DFT results

r²SCAN+U+rVV10 predicts that RbCuMoCl6 (space group #5) has a mean Bader charge on rubidium atoms of 0.89 e, a mean Bader charge on copper atoms of 1.03 e, a mean Bader charge on molybdenum atoms of 1.77 e and a mean Bader charge on chlorine atoms of -0.61 e.
r2SCAN predicts that Y4ZnSn3 (space group #25) has a mean Bader charge on yttrium atoms of 1.55 e, a mean Bader charge on zinc atoms of -1.31 e and a mean Bader charge on tin atoms of -1.63 e.
r2SCAN predicts that LaPd2Al10 (space group Fmmm) has a mean Bader charge on lanthanum atoms of 1.27 e, a mean Bader charge on palladium atoms of -2.18 e and a mean Bader charge on aluminum atoms of 0.31 e.
r²SCAN+rVV10 gives C16H17NSi (space group #11) a mean Bader charge on nitrogen atoms of -1.32 e, a mean Bader charge on hydrogen atoms of 0.03 e, a mean Bader charge on silicon atoms of 2.92 e and a mean Bader charge on carbon atoms of -0.13 e.
r2SCAN predicts that Sc6GeTe3Se2 (space group C2/m) has a mean Bader charge on scandium atoms of 1.57 e, a mean Bader charge on germanium atoms of -2.16 e, a mean Bader charge on tellurium atoms of -1.36 e and a mean Bader charge on selenium atoms of -1.58 e.
r2SCAN gives Sc3PdPt2Ga3 (space group #189) a mean Bader charge on scandium atoms of 1.64 e, a mean Bader charge on palladium atoms of -1.14 e, a mean Bader charge on platinum atoms of -1.84 e and a mean Bader charge on gallium atoms of -0.04 e.
r2SCAN predicts that CoMnGaSe4 (space group P4122) has a mean Bader charge on cobalt atoms of 0.66 e, a mean Bader charge on manganese atoms of 1.19 e, a mean Bader charge on gallium atoms of 1.02 e and a mean Bader charge on selenium atoms of -0.72 e.
r²SCAN+rVV10 predicts that SnTe5 (space group P2/m) has a mean Bader charge on tin atoms of 0.67 e and a mean Bader charge on tellurium atoms of -0.13 e.